When an unsupported (110) film with a thickness of 0.65 nm, made of cubic ZrN (#225) (4-layer slab) is calculated with RPBE on rescaled r²SCAN geometries (remark: this method missed its lab check on elements' work functions), the workfunction ϕ is 3.03 eV.
When BuNH2 adsorbed on Si(100)-(2×1), with one Cl on each dimer atom (molecular adsorption, coverage 0.85 nm⁻²) is calculated with r²SCAN+rVV10, the net charge of the adsorbed species by Bader partitioning is 0.04 e and the adsorption-induced vacuum level shift is -0.98 eV.
When conversion of adsorbed cyclic CCCHCHCH into adsorbed CHCHCHCC on CoSi₂(111) with Si termination is calculated with harmonic transition-state theory on optB88-vdW//rev-vdW-DF2 (remark: the same calculation in rev-vdW-DF2 missed its lab check on barriers), the 200 °C forward rate constant, log10(k/s⁻¹) is -2.2, the 300 °C forward rate constant, log10(k/s⁻¹) is 0.5, the 400 °C forward rate constant, log10(k/s⁻¹) is 2.4 and the log10 k_r (s⁻¹) for the reverse reaction at 300 °C is 5.6.
When the reaction OH* → H* + O* on Mo/N-terminated β-Mo2N(001) is calculated with rev-vdW-DF2, the TS O···H distance (bond cleavage) is 1.39 Å, the imaginary frequency of the transition state (magnitude, rigid slab) is 1271 cm^-1, the net atomic Bader charges summed over the adsorbate in the transition state is -0.98 e and the ΔE_ZPE‡ for the forward reaction is -0.21 eV.
When one He atom in low-density amorphous SiO₂ (most favorable site in one cell, center to nearest glass atom 3.08 Å before insertion, shortest contact after insertion 3.09 Å for He–O, no thermal motion) is calculated with r²SCAN+rVV10 (remark: the glass is a bond-switching model), the highest harmonic frequency of the guest (host atoms fixed) is 100 cm^-1 and the 2nd highest harmonic frequency of the guest (host atoms fixed) is 70 cm^-1.
We ran rev-vdW-DF2 on Ti(N(CH3)2)2Cl2 adsorbed on Si-terminated C54-TiSi2(111) and found that its ΔE_ZPE,ads is 0.11 eV, its net charge of the adsorbed species by Bader analysis is -0.98 e, its ΔWF on adsorption, 1.36 nm² per adsorbate is -0.29 eV and its largest harmonic frequency of the adsorbed species is 3043 cm^-1.
We ran rev-vdW-DF2 on the reaction Ir(MeCp)* → Ir* + (MeCp)* on Ir(111) (remark: this method puts whole depositions too far uphill) and found that its reaction energy for separately adsorbed reactants and products is 0.68 eV.
We ran r²SCAN ΔSCF on r²SCAN+rVV10 geometries on a surface O atom (bonded to 3 Al; 3.2 Å below the adsorbate-free surface's top heavy atom) beside reacted HF (split into F (on Al) and H (on O)) on pristine am-Al₂O₃ surface (at a coverage of 0.90/nm²) (remark: its lab check passed, but had no case like this; one small patch, and a learned potential made the glass; other products may be lower) and found that its binding energy E_b of the oxygen 1s level with respect to the vacuum level of the surface without adsorbates (calibrated to one measured line) is 537.08 eV, its O 1s binding energy shift relative to the substrate peak is 0.21 eV, its initial-state O 1s chemical shift referenced to the substrate signal is 0.44 eV and its O 1s final-state shift vs. the substrate line is -0.23 eV.
When dissociative electron capture by gaseous ScI₂(OH) to form the ScI₂⁻ anion and neutral OH is calculated with CCSD(T)//ωB97X-D3(BJ) (remark: not checked against measurements), the thermodynamic energy threshold E_thr at 0 K is 3.96 eV.
When Mn on W's site in free-standing monolayer 2H-WSe2 is calculated with rev-vdW-DF2 (remark: its spin or shape changed in this method; a lower bound, as the guest's own compounds aren't counted; not checked against measurements), the defect formation energy in the neutral charge state, W-rich limit, α-Mn reference is 1.32 eV and the defect formation energy in the neutral charge state, Se-rich limit, α-Mn reference is -0.16 eV.
We ran HSE06 (relaxed in HSE06) on O-vacancy defect in a-In-Ga-Zn-O of metal composition In:Ga:Zn = 3:1:1 (atomic) (sample #2, 168 atoms) (remark: a learned potential made the glass; not checked against measurements) and found that its effective long-range hopping barrier with the deepest site as energy zero, charge +2 is 1.71 eV.
We ran rev-vdW-DF2//r²SCAN+rVV10 on the reaction Ru(PhEt)(Et-chd) → C16H21Ru* + H* (by C-H scission; Ru(PhEt)(Et-chd) = (1-ethyl-1,4-cyclohexadiene)(ethylbenzene)ruthenium) on clean W(110) (A = 1.13 nm² per cell) (remark: r2SCAN+rVV10 missed its lab check on barriers; crowded by its periodic images; the adsorbed molecule has a nearly broken bond) and found that its reaction barrier from the adsorbed state is 0.33 eV.
When AlH(CH3CH(CH3)O) adsorbed on Al-terminated γ-TiAl(110) is calculated with RPBE//rev-vdW-DF2 (remark: the same calculation in rev-vdW-DF2 missed its lab check), the formation energy taking Al(s), CH₄(g), H₂O(g) and H₂(g) as the reference states is 1.21 eV.
When a substitutional Cu impurity at the Zr site in monoclinic ZrO₂ (charge 0, spin 1/2, about C1 symmetry, nucleus: O with 1 Cu at 1.86 Å and 2 Zr at 2.14 to 2.20 Å, 2.77 Å from the atom with the most spin) is calculated with HSE06, the PAW-sphere p spin population of the atom is 0.024 electrons.
When the reaction Ru(cymene)(tmm)(g) + 4 CH3CH(CH3)OH(g) → Ru(s) + 4 CH3C(CH3)O(g) + 7 C2H4(g) (cymene: p-cymene, tmm: trimethylenemethane) is calculated with ωB97M-V with measured sublimation enthalpies (remark: this method missed its lab check), the ΔH_r at 298 K is 4.01 eV.
We ran rev-vdW-DF2//r²SCAN+rVV10 on the reaction C4H4N* + H2O → pyrrole + OH* at a full inhibitor layer of pyrrole (bound by pyrrole + OH* → C4H4N* + H2O; 3.3 per nm²) on a-HfO₂ slab with 6.7 surface OH per nm² (A = 1.19 nm² per cell) (remark: r2SCAN+rVV10 missed its lab check on layers' densities and losses; one patch of a glass that a learned potential made) and found that its energy change of reaction from isolated reactants to adsorbed products is -1.12 eV, its E(separated products) − E(separated reactants) is -0.36 eV and its ΔE_des (gaseous product) is 0.76 eV.